Simulation summary

| compound | space group | system | theory | remark | result |
|---|---|---|---|---|---|
| hydroxylated monoclinic (-111) HfO2 with surface densities of 2.3 × 10¹⁴ cm⁻² terminal OH, 2.3 × 10¹⁴ cm⁻² bridging OH and 2.3 × 10¹⁴ cm⁻² H2O | - | surface O atom (bonded to 2 H and Hf; donating an H bond to Cl, donating an H bond to O; 0.3 Å below the adsorbate-free surface's top heavy atom) beside reacted Si2Cl6 (split into Cl4Si2 (on O) and 2 × Cl (on Hf)), coverage 0.76 per nm² | r²SCAN on r²SCAN+rVV10 geometries | other products may be lower | ground-state q_Bader(O) -1.30 e; Bader charge on core-ionised O, counting the hole's positive charge -0.88 e |
| monoclinic zirconium oxide | No. 14 | Nb–La complex (Nb(Zr)–La(Zr)), charge 0 | DFT (r2SCAN) | - | atoms-in-molecules (AIM) charge of one oxygen atom 0.7 Å from the defect's center -1.19 e; atoms-in-molecules (AIM) charge of one oxygen atom 2.4 Å from the defect's center -1.32 e; atoms-in-molecules (AIM) charge of one oxygen atom 2.5 Å from the defect's center -1.29 e; atoms-in-molecules (AIM) charge of one oxygen atom 2.6 Å from the defect's center -1.29 e; atoms-in-molecules (AIM) charge of one zirconium atom 2.8 Å from the defect's center 2.66 e; Bader charge on a single O atom at 2.9 Å from the defect centre, the lower of 2 distinct values there -1.34 e |
| bixbyite indium sesquioxide | - | Zn–Si complex (Zn(In)–Si(In)), charge 0, on the In site with 6 O at 2.13 to 2.23 Å | DFT (r2SCAN) | - | Bader charge on a single O atom at 3.6 Å from the defect centre, the lower of 2 distinct values there -1.50 e; O QTAIM charge (single atom, 3.6 Å from the defect centre, higher-valued of 2 site types there) -1.28 e; atoms-in-molecules (AIM) charge of one oxygen atom 3.7 Å from the defect's center -1.28 e; atoms-in-molecules (AIM) charge of one indium atom 3.8 Å from the defect's center 1.93 e; atoms-in-molecules (AIM) charge of one oxygen atom 4.0 Å from the defect's center -1.29 e; atoms-in-molecules (AIM) charge of one indium atom 4.4 Å from the defect's center 1.93 e |
| hydroxyl-terminated hexagonal La2O3(0001) with a surface OH density of 10.0 nm⁻² | - | surface O atom (bonded to H and 3 La; 0.2 Å below the adsorbate-free surface's top heavy atom) beside reacted SiHCl3 (split into Cl2HSi (on O) and Cl (on La)), coverage 0.83 per nm² | r²SCAN on r²SCAN+rVV10 geometries | one of several forms of this termination; the surface is metastable, as it has a lower form; other products may be lower; a little less sure, as it converged slowly | Bader charge on core-ionised O, counting the hole's positive charge -0.88 e |
| clean W(110) | - | O atom (bonded to C and Si) of intact adsorbed Si(OEt)4, coverage 0.88 per nm² | r²SCAN on r²SCAN+rVV10 geometries | partly dissociated, with a bond stretched by over 18%; at best metastable, as a reacted form is lower; the hole is probably overscreened in this small cell | Bader charge on core-ionised O, counting the hole's positive charge -0.80 e; Bader electron gain ΔN of the adsorbate in response to core ionization (overestimates the transferred charge) 0.63 |
| additional O atom in a-Ti38B25N37 | - | in one cell, at the most stable site, with nearby atoms Ti 1.91, Ti 1.94, Ti 2.05, Ti 2.07 Å away | DFT (r2SCAN) | a learned potential made the glass | net Bader charge of the oxygen atom -1.29 e; O partial volume (approx.) 4.5 Å^3; largest shift in a host atom's position (one titanium atom) 0.14 Å |
| alpha-quartz GeO2 | P3121 | Al on Ge's site next to Y on Ge's site, charge 0 | DFT (r2SCAN) | - | atoms-in-molecules (AIM) charge of one oxygen atom 0.9 Å from the defect's center -0.65 e; atoms-in-molecules (AIM) charge of one oxygen atom 1.2 Å from the defect's center -0.81 e; atoms-in-molecules (AIM) charge of one oxygen atom 2.2 Å from the defect's center -1.28 e; atoms-in-molecules (AIM) charge of one germanium atom 2.7 Å from the defect's center 2.49 e; atoms-in-molecules (AIM) charge of one oxygen atom 2.8 Å from the defect's center -1.31 e; atoms-in-molecules (AIM) charge of one oxygen atom 3.0 Å from the defect's center -1.27 e |
| surface-hydroxylated anatase TiO2(001) (4.7 OH_t/nm²) | - | surface O atom (bonded to H and Ti, and to Ti of the adsorbate; donating an H bond to O; 0.1 Å above the adsorbate-free surface's top heavy atom) beside the adsorbed product of the step O-TiI3* + H2O → O-TiI2(OH)* + HI (earlier: TiI4 binds at O-H and loses I as HI), coverage 0.78 per nm² | r²SCAN on r²SCAN+rVV10 geometries | the real surface's full reconstruction is left out; the product may have lower forms | ground-state q_Bader(O) -1.26 e; Bader charge on core-ionised O, counting the hole's positive charge -0.85 e |